DFT results

compound & symmetry & functional & remark & energy of mixing from NaAlF4 and NaGaF4 in the Cmcm structure [meV/atom] \\
\hline
Al1 F8 Ga1 Na2 & Amm2, #38 & PBEsol & doubtful: the cell and its end members may not have kept one structure & 4.596 \\